Relaxed structures from a DFT study of interstitial Na at the Cd core of the 30° Shockley partial in CdTe (F-43m)

They can include metastable forms and reference structures, such as a clean host or a free molecule. Learned potentials proposed many of the starting structures, and made any amorphous part.

The defect in the perfect supercell (Cd288NaTe288), relaxed in r2SCAN:
577
Lattice="24.0947 -22.7167 0 24.0947 22.7167 0 0 0 18.5481" pbc="T T T"
Te 24.092 -19.877 0.005
Cd 26.771 -18.931 0.004
Te 18.741 -16.079 0.008
Te 26.768 -16.092 0
Cd 21.419 -15.134 0.005
Cd 29.445 -15.147 0.002
Te 13.386 -12.299 0.004
Te 21.416 -12.297 0.001
Te 29.441 -12.307 0.005
Cd 16.063 -11.352 0.002
Cd 24.093 -11.353 0.002
Cd 32.116 -11.365 0.01
Te 16.062 -8.514 -0.001
Te 24.09 -8.514 0.002
Te 32.099 -8.524 0.01
Cd 10.713 -7.568 0.001
Cd 18.738 -7.567 0.001
Cd 26.765 -7.569 0.002
Te 10.711 -4.729 0.001
Te 18.74 -4.728 -0.001
Te 26.772 -4.731 -0.002
Te 34.806 -4.725 -0.001
Cd 5.361 -3.784 0
Cd 13.389 -3.784 0.002
Cd 29.445 -3.783 0.003
Cd 37.48 -3.784 0.008
Te 5.355 -0.945 0.002
Te 13.387 -0.943 -0.001
Te 29.449 -0.945 0.003
Te 45.511 -0.949 -0.001
Cd 0.006 0.002 0.001
Cd 8.034 0.001 0.002
Cd 24.094 -0.001 0.001
Cd 32.122 0.004 -0.001
Cd 40.131 0.045 0.042
Te 8.031 2.841 -0.001
Te 16.064 2.843 0
Te 24.096 2.839 0.004
Te 40.155 2.871 0.007
Cd 18.742 3.783 0.005
Cd 26.773 3.783 0
Cd 42.84 3.803 0.008
Te 10.708 6.628 0.003
Te 18.743 6.628 0.008
Te 34.805 6.628 0.001
Cd 13.385 7.566 0.007
Cd 37.479 7.581 0.005
Te 13.391 10.415 0.01
Te 29.454 10.41 0.001
Cd 32.132 11.36 0.004
Te 32.13 14.199 0.001
Cd 34.756 -7.556 0.052
Cd 18.847 15.067 0.188
Cd 22.761 -18.922 2.325
Te 22.756 -16.086 2.322
Te 30.787 -16.089 2.32
Cd 17.4 -15.134 2.327
Cd 25.434 -15.141 2.318
Te 17.4 -12.297 2.321
Te 25.429 -12.303 2.32
Te 33.463 -12.305 2.324
Cd 12.052 -11.352 2.324
Cd 20.077 -11.351 2.319
Cd 28.104 -11.357 2.324
Te 12.051 -8.514 2.319
Te 20.076 -8.513 2.32
Te 28.098 -8.518 2.323
Te 36.15 -8.522 2.321
Cd 14.727 -7.566 2.318
Cd 22.753 -7.567 2.321
Cd 30.768 -7.57 2.331
Cd 38.816 -7.561 2.323
Te 6.696 -4.731 2.318
Te 14.727 -4.727 2.32
Te 22.756 -4.728 2.317
Te 30.79 -4.732 2.318
Te 38.82 -4.729 2.319
Cd 9.374 -3.783 2.319
Cd 17.404 -3.781 2.319
Cd 25.432 -3.785 2.317
Cd 33.462 -3.779 2.325
Cd 41.49 -3.779 2.314
Te 1.342 -0.942 2.32
Te 9.37 -0.944 2.321
Te 17.404 -0.942 2.316
Te 25.435 -0.946 2.319
Te 33.463 -0.943 2.317
Te 41.506 -0.945 2.313
Cd 4.022 0.005 2.321
Cd 12.047 0.001 2.317
Cd 20.082 0.001 2.317
Cd 28.11 0.001 2.322
Cd 36.137 0.003 2.313
Cd 44.184 0.015 2.319
Te 4.016 2.843 2.321
Te 12.046 2.842 2.316
Te 20.081 2.842 2.323
Te 28.113 2.84 2.318
Te 36.143 2.84 2.313
Te 44.176 2.847 2.323
Cd 6.694 3.788 2.317
Cd 14.723 3.782 2.318
Cd 22.758 3.785 2.321
Cd 30.789 3.788 2.313
Cd 38.812 3.806 2.329
Te 14.722 6.625 2.325
Te 22.761 6.627 2.315
Te 30.793 6.626 2.315
Te 38.816 6.64 2.327
Cd 9.368 7.57 2.323
Cd 17.397 7.566 2.324
Cd 25.441 7.566 2.313
Cd 33.469 7.577 2.32
Te 17.396 10.415 2.322
Te 25.442 10.409 2.314
Te 33.47 10.415 2.322
Cd 20.089 11.291 2.324
Cd 12.041 11.351 2.329
Cd 28.12 11.359 2.319
Te 28.115 14.199 2.314
Cd 30.794 15.147 2.318
Cd 22.826 15.16 2.327
Te 22.754 17.991 2.307
Cd 25.441 18.939 2.312
Te 20.157 14.146 2.429
Te 24.096 -19.872 4.643
Cd 26.774 -18.927 4.64
Te 18.739 -16.086 4.643
Te 26.77 -16.088 4.637
Cd 21.416 -15.139 4.64
Cd 29.446 -15.143 4.637
Te 13.386 -12.298 4.644
Te 21.415 -12.302 4.637
Te 29.445 -12.303 4.641
Cd 16.063 -11.352 4.641
Cd 24.091 -11.355 4.639
Cd 32.119 -11.359 4.642
Te 16.063 -8.514 4.637
Te 24.089 -8.517 4.64
Te 32.126 -8.519 4.638
Cd 10.713 -7.568 4.636
Cd 18.739 -7.568 4.639
Cd 26.763 -7.57 4.643
Cd 34.8 -7.573 4.64
Te 10.709 -4.729 4.639
Te 18.741 -4.728 4.637
Te 26.773 -4.731 4.635
Te 34.804 -4.734 4.638
Te 42.837 -4.724 4.627
Cd 5.36 -3.782 4.635
Cd 13.386 -3.783 4.638
Cd 21.418 -3.784 4.636
Cd 29.448 -3.786 4.637
Cd 37.473 -3.778 4.642
Te 5.356 -0.944 4.64
Te 13.385 -0.944 4.635
Te 21.418 -0.944 4.636
Te 29.45 -0.947 4.64
Te 37.483 -0.944 4.629
Te 45.518 -0.942 4.633
Cd 0.008 0.008 4.639
Cd 8.034 0.002 4.64
Cd 16.063 -0.002 4.633
Cd 24.096 -0.002 4.637
Cd 32.124 0.003 4.639
Cd 40.158 0.005 4.633
Te 8.031 2.842 4.636
Te 16.061 2.84 4.637
Te 24.097 2.838 4.638
Te 32.128 2.84 4.632
Te 40.159 2.841 4.635
Cd 10.709 3.784 4.636
Cd 18.737 3.782 4.64
Cd 26.773 3.783 4.637
Cd 34.803 3.788 4.633
Cd 42.834 3.795 4.641
Te 10.706 6.626 4.641
Te 18.74 6.626 4.641
Te 26.777 6.623 4.632
Te 34.806 6.626 4.638
Cd 21.424 7.548 4.642
Cd 13.382 7.565 4.645
Cd 29.453 7.571 4.632
Cd 37.48 7.581 4.648
Te 13.383 10.409 4.644
Te 21.434 10.39 4.645
Te 29.455 10.411 4.636
Cd 16.057 11.349 4.647
Cd 24.11 11.349 4.635
Cd 32.132 11.359 4.64
Te 16.061 14.193 4.631
Te 24.123 14.192 4.647
Te 32.132 14.199 4.635
Cd 26.8 15.148 4.642
Te 26.774 17.986 4.631
Cd 21.425 18.939 4.632
Cd 18.722 15.162 4.675
Cd 41.49 -3.775 6.949
Te 41.501 -0.942 6.949
Cd 36.141 0.005 6.949
Cd 44.179 0.008 6.95
Cd 30.786 3.785 6.949
Cd 20.08 11.343 6.949
Te 22.761 17.984 6.946
Cd 22.757 -18.924 6.961
Te 22.754 -16.087 6.959
Te 30.783 -16.092 6.955
Cd 17.401 -15.139 6.963
Cd 25.431 -15.141 6.955
Te 17.401 -12.302 6.958
Te 25.43 -12.303 6.957
Te 33.457 -12.308 6.96
Cd 12.045 -11.353 6.961
Cd 20.078 -11.355 6.955
Cd 28.106 -11.357 6.96
Te 12.046 -8.515 6.957
Te 20.074 -8.517 6.957
Te 28.11 -8.518 6.957
Te 36.139 -8.524 6.957
Cd 14.724 -7.57 6.955
Cd 22.749 -7.569 6.957
Cd 30.786 -7.573 6.957
Cd 38.81 -7.577 6.952
Te 6.693 -4.731 6.955
Te 14.723 -4.73 6.956
Te 22.757 -4.73 6.954
Te 30.787 -4.734 6.956
Te 38.821 -4.738 6.951
Cd 9.372 -3.783 6.957
Cd 17.399 -3.786 6.955
Cd 25.434 -3.786 6.953
Cd 33.46 -3.785 6.957
Te 1.341 -0.946 6.956
Te 9.37 -0.944 6.958
Te 17.4 -0.946 6.953
Te 25.433 -0.947 6.957
Te 33.468 -0.948 6.954
Cd 4.02 0.002 6.958
Cd 12.049 -0.001 6.954
Cd 20.076 -0.001 6.953
Cd 28.108 -0.001 6.958
Te 4.014 2.84 6.958
Te 12.046 2.839 6.954
Te 20.076 2.84 6.959
Te 28.11 2.838 6.956
Te 36.144 2.841 6.951
Te 44.174 2.844 6.957
Cd 6.692 3.785 6.954
Cd 14.722 3.782 6.956
Cd 22.758 3.769 6.96
Cd 38.82 3.789 6.955
Te 14.724 6.624 6.961
Te 22.766 6.609 6.956
Te 30.789 6.624 6.952
Te 38.82 6.626 6.961
Cd 9.364 7.567 6.958
Cd 17.401 7.562 6.962
Cd 25.441 7.563 6.952
Cd 33.465 7.571 6.956
Te 17.402 10.407 6.959
Te 25.445 10.404 6.952
Te 33.465 10.41 6.96
Cd 12.036 11.351 6.961
Cd 28.122 11.354 6.957
Te 20.093 14.187 6.951
Te 28.131 14.194 6.955
Cd 22.77 15.149 6.951
Cd 30.807 15.147 6.957
Cd 25.443 18.933 6.951
Cd 18.719 15.158 9.226
Te 24.094 -19.874 9.279
Cd 26.772 -18.928 9.276
Te 18.738 -16.089 9.28
Te 26.769 -16.09 9.273
Cd 21.415 -15.141 9.277
Cd 29.447 -15.146 9.275
Te 13.384 -12.301 9.277
Te 21.414 -12.303 9.274
Te 29.444 -12.306 9.278
Cd 16.061 -11.354 9.275
Cd 24.09 -11.357 9.275
Cd 32.118 -11.361 9.278
Te 16.06 -8.516 9.274
Te 24.087 -8.518 9.274
Te 32.126 -8.521 9.277
Cd 10.713 -7.569 9.277
Cd 18.736 -7.569 9.275
Cd 26.762 -7.572 9.27
Cd 34.8 -7.573 9.273
Te 10.708 -4.731 9.275
Te 18.739 -4.73 9.273
Te 26.771 -4.733 9.272
Te 34.803 -4.735 9.276
Te 42.837 -4.728 9.268
Cd 5.357 -3.785 9.274
Cd 13.386 -3.786 9.276
Cd 21.416 -3.786 9.271
Cd 29.446 -3.786 9.274
Cd 37.472 -3.781 9.261
Te 5.354 -0.947 9.276
Te 13.385 -0.946 9.274
Te 21.416 -0.946 9.272
Te 29.448 -0.947 9.276
Te 37.483 -0.947 9.267
Te 45.515 -0.945 9.268
Cd 0.005 0.006 9.272
Cd 8.032 -0.001 9.276
Cd 16.062 -0.003 9.271
Cd 24.094 -0.005 9.276
Cd 32.123 0 9.27
Cd 40.158 0.002 9.266
Te 8.028 2.838 9.273
Te 16.061 2.838 9.274
Te 24.095 2.835 9.281
Te 32.125 2.838 9.268
Te 40.159 2.838 9.274
Cd 10.705 3.782 9.271
Cd 18.737 3.781 9.279
Cd 26.772 3.781 9.275
Cd 34.8 3.786 9.268
Cd 42.835 3.791 9.274
Te 10.703 6.623 9.276
Te 18.738 6.625 9.282
Te 26.776 6.621 9.271
Te 34.803 6.624 9.275
Cd 21.423 7.545 9.27
Cd 13.379 7.564 9.277
Cd 29.454 7.568 9.272
Cd 37.476 7.579 9.274
Te 13.381 10.407 9.277
Te 21.432 10.388 9.255
Te 29.454 10.408 9.277
Cd 16.055 11.347 9.271
Cd 24.107 11.348 9.268
Cd 32.131 11.358 9.279
Te 16.057 14.192 9.277
Te 24.119 14.19 9.256
Te 32.131 14.197 9.279
Cd 26.797 15.145 9.267
Te 26.771 17.983 9.273
Cd 21.425 18.937 9.259
Te 20.151 14.143 11.473
Cd 22.757 -18.926 11.597
Te 22.753 -16.09 11.595
Te 30.784 -16.093 11.594
Cd 17.398 -15.138 11.596
Cd 25.43 -15.145 11.59
Te 17.398 -12.301 11.594
Te 25.426 -12.306 11.594
Te 33.459 -12.309 11.596
Cd 12.049 -11.357 11.598
Cd 20.075 -11.355 11.592
Cd 28.101 -11.361 11.595
Te 12.048 -8.518 11.595
Te 20.075 -8.516 11.593
Te 28.096 -8.522 11.59
Te 36.144 -8.526 11.594
Cd 14.725 -7.57 11.593
Cd 22.751 -7.571 11.594
Cd 30.765 -7.573 11.581
Cd 38.808 -7.563 11.583
Te 6.692 -4.736 11.591
Te 14.724 -4.731 11.594
Te 22.753 -4.732 11.591
Te 30.787 -4.734 11.593
Te 38.818 -4.731 11.585
Cd 9.37 -3.788 11.593
Cd 17.401 -3.786 11.592
Cd 25.43 -3.788 11.59
Cd 33.459 -3.783 11.591
Cd 41.492 -3.79 11.583
Te 41.502 -0.955 11.586
Te 1.339 -0.946 11.591
Te 9.367 -0.948 11.595
Te 17.401 -0.946 11.59
Te 25.433 -0.949 11.595
Te 33.461 -0.948 11.591
Cd 4.02 0 11.596
Cd 12.044 -0.004 11.591
Cd 20.078 -0.002 11.59
Cd 28.108 -0.002 11.595
Cd 36.135 -0.003 11.583
Cd 44.177 0.009 11.582
Te 4.013 2.839 11.595
Te 12.043 2.837 11.59
Te 20.077 2.839 11.597
Te 28.111 2.837 11.593
Te 36.14 2.834 11.586
Te 44.173 2.842 11.594
Cd 6.691 3.783 11.591
Cd 14.72 3.778 11.592
Cd 22.754 3.78 11.599
Cd 30.787 3.784 11.587
Cd 38.809 3.802 11.578
Te 14.719 6.621 11.595
Te 22.757 6.622 11.597
Te 30.791 6.622 11.59
Te 38.814 6.635 11.594
Cd 9.365 7.566 11.595
Cd 17.393 7.565 11.599
Cd 25.436 7.562 11.588
Cd 33.467 7.572 11.594
Te 17.394 10.413 11.597
Te 25.438 10.404 11.588
Te 33.467 10.41 11.597
Cd 12.037 11.347 11.592
Cd 20.088 11.288 11.574
Cd 28.116 11.354 11.593
Te 28.111 14.194 11.595
Cd 30.79 15.142 11.595
Cd 22.821 15.154 11.576
Te 22.751 17.986 11.586
Cd 25.438 18.934 11.591
Cd 18.849 15.064 13.721
Te 24.09 -19.879 13.916
Cd 26.77 -18.932 13.913
Te 18.739 -16.081 13.915
Te 26.766 -16.094 13.91
Cd 21.417 -15.137 13.912
Cd 29.441 -15.148 13.909
Te 13.386 -12.3 13.917
Te 21.415 -12.3 13.911
Te 29.439 -12.308 13.914
Cd 16.063 -11.353 13.914
Cd 24.092 -11.355 13.912
Cd 32.114 -11.367 13.91
Te 16.062 -8.515 13.911
Te 24.09 -8.516 13.913
Te 32.095 -8.525 13.905
Cd 10.71 -7.57 13.911
Cd 18.739 -7.569 13.912
Cd 26.765 -7.571 13.912
Cd 34.751 -7.559 13.864
Te 42.822 -4.753 13.928
Te 10.708 -4.731 13.912
Te 18.739 -4.73 13.911
Te 26.771 -4.733 13.909
Te 34.806 -4.728 13.915
Cd 5.361 -3.787 13.909
Cd 13.385 -3.785 13.911
Cd 21.416 -3.784 13.909
Cd 29.445 -3.785 13.909
Cd 37.479 -3.788 13.898
Te 37.478 -0.953 13.907
Te 45.51 -0.951 13.903
Te 5.354 -0.948 13.914
Te 13.385 -0.945 13.909
Te 21.417 -0.945 13.909
Te 29.448 -0.947 13.914
Cd 0.006 0.001 13.908
Cd 8.033 0 13.914
Cd 16.062 -0.001 13.907
Cd 24.094 -0.003 13.912
Cd 32.121 0.003 13.909
Cd 40.131 0.041 13.858
Te 8.03 2.839 13.91
Te 16.061 2.84 13.911
Te 24.096 2.838 13.916
Te 32.128 2.84 13.906
Te 40.152 2.868 13.901
Cd 10.708 3.783 13.909
Cd 18.738 3.783 13.914
Cd 26.773 3.782 13.911
Cd 34.803 3.788 13.903
Cd 42.836 3.801 13.906
Te 10.708 6.625 13.914
Te 18.74 6.627 13.915
Te 26.775 6.622 13.907
Te 34.805 6.625 13.912
Cd 13.385 7.566 13.914
Cd 21.419 7.565 13.915
Cd 29.452 7.57 13.907
Cd 37.48 7.579 13.916
Te 13.389 10.414 13.911
Te 21.423 10.413 13.913
Te 29.452 10.409 13.911
Cd 16.064 11.35 13.921
Cd 24.108 11.348 13.906
Cd 32.13 11.358 13.914
Te 16.072 14.216 13.932
Te 24.094 14.191 13.915
Te 32.128 14.197 13.913
Cd 26.778 15.142 13.914
Te 26.774 17.981 13.906
Cd 21.426 18.93 13.91
Cd 22.769 -18.912 16.235
Te 22.757 -16.078 16.233
Te 30.776 -16.099 16.229
Cd 17.403 -15.135 16.236
Cd 25.436 -15.137 16.229
Te 17.402 -12.299 16.232
Te 25.431 -12.3 16.231
Te 33.44 -12.323 16.234
Cd 12.046 -11.354 16.235
Cd 20.079 -11.353 16.229
Cd 28.107 -11.356 16.234
Te 35.991 -8.572 16.232
Te 12.047 -8.516 16.23
Te 20.076 -8.514 16.231
Te 28.103 -8.518 16.231
Cd 38.587 -7.654 16.226
Cd 14.724 -7.57 16.229
Cd 22.752 -7.568 16.231
Cd 30.775 -7.569 16.232
Te 38.843 -4.752 16.227
Te 6.694 -4.732 16.229
Te 14.723 -4.73 16.23
Te 22.756 -4.729 16.227
Te 30.785 -4.732 16.231
Cd 9.373 -3.784 16.231
Cd 17.399 -3.784 16.229
Cd 25.433 -3.786 16.227
Cd 33.453 -3.78 16.23
Cd 41.495 -3.55 16.222
Te 1.337 -0.946 16.229
Te 9.371 -0.945 16.232
Te 17.4 -0.944 16.226
Te 25.433 -0.947 16.231
Te 33.464 -0.944 16.228
Te 41.496 -0.794 16.225
Cd 4.019 0 16.232
Cd 12.049 0 16.229
Cd 20.077 0 16.227
Cd 28.108 0 16.232
Cd 36.135 0.01 16.221
Cd 44.227 0.044 16.224
Te 4.01 2.837 16.232
Te 12.046 2.841 16.228
Te 20.078 2.842 16.232
Te 28.112 2.838 16.229
Te 36.142 2.843 16.225
Te 44.18 2.871 16.231
Cd 6.688 3.779 16.228
Cd 14.723 3.784 16.23
Cd 22.756 3.78 16.234
Cd 30.787 3.786 16.223
Cd 38.814 3.801 16.228
Te 14.722 6.628 16.235
Te 22.761 6.623 16.23
Te 30.789 6.624 16.225
Te 38.819 6.636 16.235
Cd 9.357 7.552 16.232
Cd 17.402 7.554 16.237
Cd 25.44 7.566 16.225
Cd 33.466 7.572 16.23
Te 17.404 10.406 16.231
Te 25.44 10.409 16.226
Te 33.465 10.411 16.233
Cd 12.028 11.29 16.235
Cd 20.075 11.352 16.223
Cd 28.12 11.356 16.231
Te 20.054 14.219 16.228
Te 28.116 14.196 16.229
Cd 30.795 15.146 16.231
Cd 22.761 15.154 16.225
Na 17.388 16.087 16.229
Te 22.765 17.986 16.222
Cd 25.453 18.936 16.225
Te 42.824 -4.748 18.516
Cd 21.416 -3.784 18.545
Te 21.418 -0.944 18.545
Te 37.479 -0.949 18.537
Cd 16.064 0.002 18.545
Te 32.127 2.841 18.543
Cd 10.708 3.786 18.546
Cd 34.801 3.791 18.545
Te 26.778 6.624 18.543
Cd 21.422 7.567 18.545
Cd 29.455 7.57 18.545
Te 21.424 10.415 18.535
Cd 16.069 11.346 18.544
Cd 24.109 11.352 18.546
Te 16.074 14.217 18.525
Te 24.096 14.196 18.536
Cd 26.781 15.144 18.543
Te 26.775 17.983 18.546
Cd 21.427 18.933 18.531
